First-principles data

We ran rev-vdW-DF2 on the band of the O-H stretch of hydrogen-bonded OH bonded to two Hf (the lower in wavenumber of 2 such; one mode per cell) at the reacting site after the step O-H* + Si(nPr)Cl3 → O-Si(nPr)Cl2* + HCl on hydroxylated m-HfO2(-111) surface (OH coverage: 2.3 nm⁻² terminal, 2.3 nm⁻² bridging) (1.3 nm² cell) (remark: the product may have lower forms) and found that its average bond length for the stretching mode is 1.004 Å.
We ran DFT (PBEsol) on the band of the O-H stretch of hydrogen-bonded OH bonded to Si (one mode per cell) at the reacting site after the step O-HfBr3* + H2S → O-HfBr2(SH)* + HBr (earlier: HfBr4 binds at O-H and loses Br as HBr) on α-cristobalite SiO2(101) with 4.9 single silanols per nm² (1.6 nm² cell) (remark: the product may have lower forms) and found that its average bond length for the stretching mode is 0.999 Å.
When the band of the Si-N stretch of NH2 bonded to Si (mixed with the antisymmetric Si-N stretch of NH bonded to two Si; 3 modes per cell) at the reacting site after the step N-H* + N-Hf(NH2)3* → (N)2Hf(NH2)2* + NH3 (earlier: HfCl4 binds at N-H and loses Cl as HCl, then NH3 replaces the grafted group's Cl with NH2, releasing HCl (three times)) on β-Si3N4(0001) with NH2 and NH coverages of 6.0 and 6.0 nm⁻² (1.5 nm² cell) is calculated with rev-vdW-DF2 (remark: the product may have lower forms), the average bond length for the stretching mode is 1.731 Å.
When the band of the symmetric Si-Cl stretch of Cl bonded to Si (the 2nd highest in wavenumber of 3 such; one mode per cell) at the reacting site before the step O-Si(SiCl3)Cl2* + H2O → O-Si(SiCl3)Cl(OH)* + HCl (earlier: Si2Cl6 binds at O-H and loses Cl as HCl; SiCl3 = trichlorosilyl) on amorphous InGaZnO4 surface with 6.9 OH groups per nm² (1.2 nm² cell) is calculated with DFT (PBEsol) (remark: one small patch, and a learned potential made the glass), the average bond length for the stretching mode is 2.059 Å.
When the band of the Si-Si stretch of SiH3 bonded to Si (mixed with the motion of the slab's own bonds; one mode per cell) at the reacting site after the step Si2H6(g) → SiH3* + SiH3* (at two bonded surface atoms (bare Si and bare Ge)) on Si(110) with adsorbed H covering the rest of the surface (1.3 nm² cell) is calculated with DFT (PBEsol) (remark: the product may have lower forms), the average bond length for the stretching mode is 2.357 Å.
We ran DFT (PBEsol) on the band of the antisymmetric Al-O stretch of OH bonded to three Al (7 modes per cell) on chlorinated α-Al2O3(0001), with 5.1 terminal Cl and 5.1 bridging OH per nm² (1.4 nm² cell) and found that its average bond length for the stretching mode is 1.847 Å.
When the band of the antisymmetric C-H stretch of CH3 bonded to N (the lower in wavenumber of 2 such; one mode per cell) at the reacting site after the step SiMe3(NMe2) → SiMe3* + NMe2* on bare hexagonal La2O3(0001) (1.2 nm² cell) is calculated with rev-vdW-DF2 (remark: the product may have lower forms), the average bond length for the stretching mode is 1.111 Å.
We ran rev-vdW-DF2 on the band of the C-C stretch of CH bonded to two C and Pt (mixed with the scissor of CH2 bonded to C and Ir; the lower in wavenumber of 2 such; one mode per cell) at the reacting site after the step Pt(MeCp)Me3 → C9H15Pt* + H* (Pt(MeCp)Me3 dissociates at a C-H bond of the ring's methyl) on Ir(111) with 0.25 ML of O in fcc hollows, (2×2) (1.0 nm² cell) (remark: the product may have lower forms) and found that its average bond length for the stretching mode is 1.415 Å.
We ran r2SCAN+rVV10 on the band of the C-O stretch of CO bonded to W (the lower in wavenumber of 2 such; 2 modes per cell) at the reacting site after the step W(CO)6 → W(CO)5* + CO* on clean Ru(0001) (1.0 nm² cell) (remark: the product may have lower forms) and found that its average bond length for the stretching mode is 1.146 Å and its axial component of the bond's Cartesian interatomic force constant is 102.1 eV/Å².
We ran rev-vdW-DF2 on the band of the C-C stretch of CH3 bonded to C (mixed with the N-C stretch of CH3 bonded to N; the 2nd highest in wavenumber of 3 such; 2 modes per cell) at the reacting site after the step Hf(NEtMe)4 → Hf(NEtMe)3* + NEtMe* on clean germanium (100) surface with p(2×2) dimer buckling (1.3 nm² cell) (remark: the product may have lower forms) and found that its average bond length for the stretching mode is 1.527 Å.
We ran DFT (PBEsol) on the band of the symmetric C-H stretch of CH3 bonded to three Mo (one mode per cell) at the reacting site after the step AlMe3 → AlMe2* + Me* on clean Mo(110) (1.1 nm² cell) (remark: the product may have lower forms) and found that its average bond length for the stretching mode is 1.136 Å.